Simulation summary

We ran r2SCAN on CdFO3Ta (P2_1/m, monoclinic) and found that its closest Ta–O contact distance is 1.78 Å, its closest Ta–F contact distance is 2.09 Å and its closest Cd–O contact distance is 2.12 Å.
We ran r2SCAN on CeLiNaS3 (P2_1/m, monoclinic) and found that its closest Li–S contact distance is 2.58 Å, its closest Ce–S contact distance is 2.59 Å and its closest Na–S contact distance is 2.82 Å.
When Br9Cs3Pu2Rb (C2/m, monoclinic) is calculated with r2SCAN+rVV10, the closest Pu–Br contact distance is 2.85 Å, the closest Rb–Br contact distance is 3.22 Å and the closest Cs–Br contact distance is 3.69 Å.
When Ni5Si2Zr (Immm, orthorhombic) is calculated with r2SCAN, the closest Ni–Si contact distance is 2.21 Å and the closest Zr–Si contact distance is 2.80 Å.
We ran r2SCAN on K2MoO8PSm (Ibca, orthorhombic) and found that its closest P–O contact distance is 1.53 Å, its closest Mo–O contact distance is 1.75 Å, its closest Sm–O contact distance is 2.34 Å and its closest K–O contact distance is 2.68 Å.
We ran r2SCAN on MgRu2W (Fm-3m, cubic) and found that its closest Mg–Ru contact distance is 2.66 Å and its closest W–Ru contact distance is 2.66 Å.
We ran r2SCAN on CoPt5Zn4 (P4/mmm) and found that its closest Co–Pt contact distance is 2.64 Å and its closest Pt–Zn contact distance is 2.66 Å.
We ran r2SCAN+rVV10 on C4H9N4Sb (P-1) and found that its closest C–H contact distance is 1.09 Å, its distance between nearest nitrogen atoms is 1.15 Å, its closest C–N contact distance is 1.47 Å and its closest Sb–N contact distance is 2.03 Å.
When GaC3NH12 (R3m, rhombohedral) is calculated with r2SCAN+rVV10, the closest H–C contact distance is 1.09 Å, the closest N–C contact distance is 1.47 Å and the closest H–Ga contact distance is 1.56 Å.
We ran r2SCAN on Al4Au4Pd3 (Immm, orthorhombic) and found that its closest Au–Al contact distance is 2.60 Å and its closest Pd–Al contact distance is 2.61 Å.
We ran r2SCAN on Cs2NpO6Sr2 (C2/m, monoclinic) and found that its closest Np–O contact distance is 2.09 Å, its closest Sr–O contact distance is 2.51 Å and its closest Cs–O contact distance is 3.03 Å.
We ran r2SCAN on Ba3In3PtSn2 (P-62m, hexagonal) and found that its closest Pt–In contact distance is 3.09 Å, its closest In–Sn contact distance is 3.20 Å and its closest Ba–Pt contact distance is 3.21 Å.